Computed values

## tetragonal NaLaMn2O6 in P4/mmm
MACE-MPA-0 (machine-learned potential) results
remark: not the ground state; without LO-TO splitting
maximum zone-center phonon frequency (no LO-TO splitting): 520 1/cm

## monoclinic TiPtNi2Si4 in Pm
r2SCAN results
mean atomic volume: 14.0 Å^3/atom

## 4H-zinc sulphide, biaxially strained by -1.5% in the (0001) plane
TPSS results
calculated minimum direct band gap: 2.396 eV
observed: unstrained ZnS (4H, P63mc): band gap = 3.85 eV

## trigonal AuCuSn2 in P3m1, (0001) in-plane biaxial strain of -3.6%, no out-of-plane cell relaxation
optB88-vdW results
D(E) averaged from about 0.4 eV below to about 0.4 eV above E_F: 0.327 states/eV per atom
E_strained − E_unstrained: 33.23 meV/atom
average in-plane stress (σ_xx + σ_yy)/2 (tensile > 0): -7.504 GPa

## trigonal SnGe5 in P3m1, under 1.5 GPa pressure
PBE results
mean atomic volume: 25.3 Å^3/atom

## CeO2 in I41/amd
HSE06 results
calculated electronic band gap: 3.56 eV
observed: CeO2 (Fm-3m): band gap = 3.2 eV (approximate value)

## InAlCdO4 in R3m
SevenNet-0 (machine-learned potential) results
formation energy per atom: -1.91 eV/atom

## tetragonal hafnium germanate (HfGeO4) in I-4m2, fixed HfSiO4 cell
r2SCAN results
calculated electronic band gap: 4.62 eV

## orthorhombic MoFeIr2B2 in Pmn21
PW91 results
net magnetic moment μ: 0.36 μB per atom

## trigonal Ga2ScB3P6 in P3m1
PBE results
mean atomic volume: 16.5 Å^3/atom

## trigonal ordered Cd0.5Zn0.5S in P3m1, fixed CdZnSe2 cell
Stillinger-Weber (force field) results
elastic stiffness c44: 32.23 GPa
Poisson's ratio ν_H in the Hill approximation: 0.216
polycrystalline longitudinal sound velocity: 5.007 km/s
polycrystalline shear wave velocity: 3.012 km/s
θ_D from elastic constants: 338.8 K

## rhombohedral ordered ScIn0.5Al0.5O3 in R3, R3 ordering, 54% unlike pairs
rSCAN results
remark: doubtful: it includes the strain energy of another functional's geometry
energy relative to the R3 ordering with 46% unlike pairs: 5.606 meV/atom

## Li4Cl3Br in C2/m, +2.4% biaxial strain in the (010) plane
PBEsol results
lattice parameter a: 12.37 angstrom
lattice parameter b: 3.601 angstrom
unit-cell edge length c: 6.472 angstrom
mass density: 2.504 g/cm3
nearest-neighbor distance averaged over all atoms: 2.553 angstrom
shortest Li nearest-neighbour distance: 2.519 angstrom

## monoclinic Zr2TiNiSi4 in Pm, biaxially strained by -1% in the (010) plane
PET-OMAD-S (machine-learned potential) results
mean atomic volume: 15.4 Å^3/atom

## tetragonal Ga2Ru in P4/mmm
SevenNet-l3i5 (machine-learned potential) results
mean atomic volume: 17.1 Å^3/atom

## Hg6ZnSeTe6 in R3m, -1% uniaxial strain along [0001]
optB88-vdW results
E_strained − E_unstrained: 0.463 meV/atom
longitudinal stress in uniaxial tension (+) or compression (−): -0.435 GPa